Simulation summary

At the r2SCAN level, Pd substituting for P in Ag3PSe4 (Pmn21) (1 in 4) shows a cell parameter a of 7.948 Å, a lattice constant b of 7.155 Å, a lattice parameter c of 6.766 Å, an avg. dopant–NN distance (4 neighbors) of 2.432 Å and a volumetric strain based on volume per atom of -1.371 %.
According to r²SCAN+SOC, Mg3Sc3Pd2Au(10-10) (P-62m, No. 189) (6.2 Å film) (remark: doubtful: it includes the strain energy of another functional's geometry) has a surface energy γ of 1.29 J m⁻².
At the r²SCAN+SOC level, the (110) surface of Ca2LaRh (Cmcm) (11.2 Å film) shows a WF of 2.81 eV.
According to PET-OMat-S (machine-learned potential), CoPt2Cu (R3m, No. 160) has a lowest optical-branch frequency at the BZ center (negative for an imaginary mode) of 52.34 cm-1.
At the SevenNet-l3i5 (machine-learned potential) level, BaLaAu4(100) (I-4m2, No. 119) (8.4 Å film) shows a surface energy γ of 0.42 J m⁻².
According to r²SCAN+D3(BJ), H4MnS2Cl2 (C2/m) has a S–neighbour distance averaged over the 2 closest atoms of 1.343 Å.
At the r²SCAN+SOC level, the (100) surface of Y2Pt2Sn (P4/mbm) (3.8 Å film) shows a surface energy γ of 1.44 J m⁻².
At the r2SCAN level, Sr2IrO3 (Immm, No. 71) shows a formation energy per atom of -2.20 eV atom⁻¹.
According to HISS, HfTiPd4Al2(11-20) (P-6m2, No. 187) (10.6 Å film) (remark: doubtful: it includes the strain energy of another functional's geometry) has a surface energy γ of 1.95 J m⁻².
According to r2SCAN, LaMnFeSi2 (I-4m2, No. 119) (remark: doubtful: the cell may not be fully relaxed) has a cell parameter a of 4.149 Å and a lattice parameter c of 10.17 Å.
At the r2SCAN level, a neutral P vacancy (site 3 of 4) in InGa6P7 (P1, No. 1) (28-atom cell) (remark: doubtful: the moment doesn't fit the electron count, so bands are partly filled on this k-mesh) shows a cell spin magnetic moment of 0.667 Bohr magnetons and a maximum local spin moment of 0.133 Bohr magnetons.
At the r²SCAN+D3(BJ) level, Ti2Cu3Al(10-10) (P6_3/mmc, No. 194) (8.5 Å film) shows a WF of 3.97 eV.
At the r2SCAN level, substitutional Mn on the Mg site in MgTiFe4 (F-43m, No. 216) (1 in 4) (remark: doubtful) shows a cell parameter a of 6.860 Å, an avg. dopant–NN distance (16 neighbors) of 2.843 Å and a volumetric strain based on volume per atom of -1.226 %.
According to optPBE-vdW, HfAgCu (P4/mmm, No. 123) has a mean atomic volume of 17.2 Å³/atom.
At the PBEsol level, substitutional Zr on the Y site (site 2 of 2) in Y3ScPt12 (P4/mmm, No. 123) (1 in 6) shows an energy of substitution of -0.48 eV.
According to vdW-DF3-opt2, a neutral Ga interstitial in SrCa2Zn2Ga2 (R-3m, No. 166) (28-atom cell) has a density of electronic states g(E) within roughly 0.4 eV on either side of the Fermi level of 0.429 states/eV per atom.